Compound & Symmetry & System & Method & Remark & Result \\
\hline
Ru$_{3}$Co$_{3}$Ni$_{2}$Al$_{4}$ & P2/m, monoclinic & - & DFT-r2SCAN & - & electronic density of states near the Fermi level (within about 0.4 eV) 0.794 states/eV per atom; spin polarisation in the vicinity of the Fermi level -13.83 %; largest atomic spin magnetic moment 1.321 μB \\
Pd$_{6}$SiSb$_{2}$ & P31m, trigonal & Bi$_\text{Sb}$ defect, site fraction 1/12 & r2SCAN+rVV10 & - & electronic density of states near the Fermi level (within about 0.4 eV) 0.319 states/eV per atom \\
CsMnAs & P4/nmm, tetragonal & Sb$_\text{Mn}$ defect, site fraction 1/8 & DFT-r2SCAN & doubtful: the cell's symmetry or starting geometry may have kept it from a lower structure & electronic density of states near the Fermi level (within about 0.4 eV) 0.207 states/eV per atom; spin polarisation in the vicinity of the Fermi level -12.25 %; net μ$_{spin}$ per cell 5.555 μB \\
Ti$_{2}$SiN & P6$_{3}$/mmc, hexagonal & - & DFT-PBEsol & - & electronic density of states near the Fermi level (within about 0.4 eV) 0.425 states/eV per atom \\
LaAg$_{4}$Zn & F$\bar{4}$3m, cubic & Au$_\text{Ag}$ defect, site fraction 1/16 & r2SCAN+rVV10 & - & electronic density of states near the Fermi level (within about 0.4 eV) 0.441 states/eV per atom \\
Co2Se3 & R-3c & (0001) surface, 10.3 Å film & DFT (LDA) & - & electronic density of states near the Fermi level (within about 0.4 eV) 0.764 states/eV per atom \\
Sr$_{3}$Rh$_{8}$B$_{6}$ & Fmmm, orthorhombic & - & mBEEF & - & electronic density of states near the Fermi level (within about 0.4 eV) 0.258 states/eV per atom \\
FeRu$_{2}$Ni$_{2}$Cu & C2, monoclinic & - & DFT-r2SCAN & not the ground state & electronic density of states near the Fermi level (within about 0.4 eV) 1.088 states/eV per atom; spin polarisation in the vicinity of the Fermi level -8.84 %; largest atomic spin magnetic moment 3.120 μB \\
Hf$_{2}$Co$_{2}$Zn & Immm, orthorhombic & - & r2SCAN-L & - & electronic density of states near the Fermi level (within about 0.4 eV) 0.832 states/eV per atom \\
Nb$_{3}$B$_{4}$ & C2/m, monoclinic & - & HSE03 & - & electronic density of states near the Fermi level (within about 0.4 eV) 0.262 states/eV per atom \\
Sc8C2O & C2/m & - & DFT-PBEsol & - & electronic density of states near the Fermi level (within about 0.4 eV) 1.045 states/eV per atom; arithmetic mean of the Voigt and Reuss shear moduli 49.51 GPa; VRH-averaged elastic modulus E 125.3 GPa; ν$_{H}$ 0.265; polycrystalline P-wave velocity 6.698 km/s; isotropic aggregate V$_{S}$ 3.786 km/s \\
HfZrCN & P3m1, trigonal & P$_\text{C}$ defect (site 1 of 3), dopant: P, 16.7% & SG4 & - & electronic density of states near the Fermi level (within about 0.4 eV) 0.256 states/eV per atom \\
TiCrC & R3m, rhombohedral & neutral V$_\text{Cr}$ defect, 36 atoms per supercell & DFT-PBEsol & - & electronic density of states near the Fermi level (within about 0.4 eV) 0.793 states/eV per atom \\
CaPd$_{2}$GeSi & P4/nmm, tetragonal & neutral V$_\text{Ca}$ defect, 30 atoms per supercell & DFT-HSE06 & - & electronic density of states near the Fermi level (within about 0.4 eV) 0.393 states/eV per atom \\
CrCo$_{5}$As & P4/mmm, tetragonal & Ni$_\text{Co}$ defect (12-fold site), site fraction 1/20 & DFT-PBEsol & - & electronic density of states near the Fermi level (within about 0.4 eV) 1.032 states/eV per atom; spin polarisation in the vicinity of the Fermi level -18.13 %; net μ$_{spin}$ per cell 3.859 μB; largest atomic spin magnetic moment 0.728 μB \\
ordered Sn$_{0.25}$Ge$_{0.75}$ & I$\bar{4}$2d, tetragonal & neutral H$_\text{i}$ defect, 32 atoms per supercell & DFT-HSE06 & - & electronic density of states near the Fermi level (within about 0.4 eV) 0.134 states/eV per atom \\
Ir$_{2}$RhGa$_{6}$ & P$\bar{3}$m1, trigonal & neutral V$_\text{Ir}$ defect, 36 atoms per supercell & r2SCAN+SOC & - & electronic density of states near the Fermi level (within about 0.4 eV) 0.406 states/eV per atom \\
hexagonal nickel nitride & - & P$_\text{N}$ defect, dopant: P, 16.7% & DFT (LDA) & - & electronic density of states near the Fermi level (within about 0.4 eV) 0.657 states/eV per atom \\
C15 TaV$_{2}$ & - & Sc$_\text{Ta}$ defect, dopant: Sc, 25% & OFR2 & - & electronic density of states near the Fermi level (within about 0.4 eV) 1.585 states/eV per atom \\
Hf2ZrC2N & P3m1 & B substituting for C (next to 6 Hf), 12.5% B & DFT-HSE06 & - & electronic density of states near the Fermi level (within about 0.4 eV) 0.138 states/eV per atom \\
Ta5VSn2 & P-4m2 & Nb substituting for V, 1 in 4 & r2SCAN+SOC & - & electronic density of states near the Fermi level (within about 0.4 eV) 0.990 states/eV per atom \\
Zr$_{3}$Ti$_{4}$As$_{4}$ & Immm, orthorhombic & - & r2SCAN+D3(BJ)-ATM+SOC & - & electronic density of states near the Fermi level (within about 0.4 eV) 0.597 states/eV per atom \\
Sr$_{2}$CoO$_{2}$Br$_{2}$ & I4/mmm, tetragonal & N$_\text{O}$ defect, site fraction 1/10 & r2SCAN+D3(BJ) & - & electronic density of states near the Fermi level (within about 0.4 eV) 0.062 states/eV per atom; spin polarisation in the vicinity of the Fermi level -18.99 %; net μ$_{spin}$ per cell 14 μB; largest atomic spin magnetic moment 2.487 μB \\
Ti$_{9}$Al$_{3}$CN$_{2}$ & P$\bar{3}$m1, trigonal & - & mTASK & - & electronic density of states near the Fermi level (within about 0.4 eV) 0.750 states/eV per atom \\
Ta2Nb2CN3 & Cm & - & DFT-PBEsol & - & electronic density of states near the Fermi level (within about 0.4 eV) 0.307 states/eV per atom \\
Y$_{3}$Ru$_{3}$Zn$_{8}$ & C2/m, monoclinic & - & DFT-HSE06 & - & electronic density of states near the Fermi level (within about 0.4 eV) 0.450 states/eV per atom \\
Ir7Si & Fm-3m & neutral B interstitial, 32-atom cell & OFR2 & - & electronic density of states near the Fermi level (within about 0.4 eV) 0.715 states/eV per atom \\
Sr2AuZn4Ge3 & C222 & Ca substituting for Sr, 1 in 6 & DFT-PBEsol & - & electronic density of states near the Fermi level (within about 0.4 eV) 0.284 states/eV per atom \\
dihafnium nitride (Hf$_{2}$N) & P$\bar{3}$m1, trigonal & - & DFT-HSE06 & - & electronic density of states near the Fermi level (within about 0.4 eV) 0.478 states/eV per atom \\
Co$_{2}$Pt$_{2}$Ni$_{3}$ & R$\bar{3}$m, rhombohedral & Fe$_\text{Ni}$ defect (next to 6 Co and 6 Ni), dopant: Fe, 16.7% & r2SCAN+rVV10 & - & electronic density of states near the Fermi level (within about 0.4 eV) 0.956 states/eV per atom; spin polarisation in the vicinity of the Fermi level -67.62 %; net μ$_{spin}$ per cell 15.68 μB; largest atomic spin magnetic moment 2.984 μB \\
Cu$_{3}$AsS$_{2}$Se$_{2}$ & Fmm2, orthorhombic & Sn$_\text{As}$ defect, site fraction 1/4 & DFT (LDA) & - & electronic density of states near the Fermi level (within about 0.4 eV) 0.379 states/eV per atom \\
TaW5Mo2 & I4/mmm & neutral Mo vacancy, 32-atom cell & DFT-r2SCAN & - & electronic density of states near the Fermi level (within about 0.4 eV) 0.478 states/eV per atom \\